Computed values

Calculations on MgCdSe2 (P3m1, No. 156) with DFT-r2SCAN yield a binding energy Eb of the Frohlich hole polaron of 43 meV and a Fröhlich polaron binding energy Ep (electron) of 18 meV.
Calculations on BaTeS2 (Imm2) with r2SCAN + spin-orbit coupling (remark: The undoped crystal's own electrons and holes change the coefficient by 10 μV/K or more up to 10¹⁸ per cm³ at 900 K, and the second set's often at heavier doping and lower temperature too. Those values hang on the gap, and on giving electrons and holes the same relaxation time. r2SCAN usually makes a gap too narrow. HSE06 gives these bands a gap of 1.64 eV) yield a Seebeck coefficient S (undoped, DOS scattering, 600 K) of 661 μV/K and a Seebeck coefficient S (undoped, DOS scattering, 900 K) of 404 μV/K.
Calculations on γ-BaAlF5 (P21) with DFT-r2SCAN (remark: signs depend on the cell's orientation) yield a piezoelectric coefficient e14 of 0.10 C/m², a piezoelectric coefficient e16 of -0.45 C/m², a piezoelectric coefficient e21 of -0.15 C/m², a piezoelectric coefficient e22 of 0.69 C/m², a piezoelectric coefficient e23 of 0.27 C/m² and a piezoelectric coefficient e25 of 0.09 C/m².
Calculations on CoB (Pnma) with HSE06 + spin-orbit coupling yield a carrier concentration n = p in the undoped material at room temperature of 4.9e+18 cm⁻³, a carrier concentration n = p in the undoped material at 600 K of 6.9e+19 cm⁻³ and a carrier concentration n = p in the undoped material at 900 K of 2.3e+20 cm⁻³.
With r2SCAN+U, we obtain for ErFeO3 (Pnma) (at 600 K) a 50% thermal conductivity accumulation frequency of 61 1/cm and a 90% thermal conductivity accumulation frequency of 284 1/cm.
Calculations on fergusonite lutetium niobate (temp. 600 K) with DFT-r2SCAN yield a phonon thermal conductivity (κph) of 2.7 W m-1 K-1, an isotopically pure κph of 2.7 W m-1 K-1, a lattice thermal conductivity at a grain size of 100 nm of 2.4 W m-1 K-1, a phononic thermal diffusivity of 0.85 mm²/s, a volumetric heat capacity at constant volume of 3.22 MJ/(m³ K) and a Cv-weighted anharmonic phonon linewidth as % of frequency of 5.4.
Calculations on holes in AgNO3 (R3m) with r2SCAN + spin-orbit coupling yield a thermopower S with 1e+18 carriers/cm³ at 600 K of 823 μV/K, a thermopower S with 1e+19 carriers/cm³ at 600 K of 624 μV/K, a thermopower S with 1e+20 carriers/cm³ at 600 K of 426 μV/K and a thermopower S with 1e+21 carriers/cm³ at 600 K of 232 μV/K.
Calculations on PrCdTl (P6_3/mmc, No. 194) with DFT-r2SCAN yield a percent change in lattice parameter a per 1% change in volume of 0.20 and a Δc/c0 in percent at a ΔV/V0 of 1% of 0.60.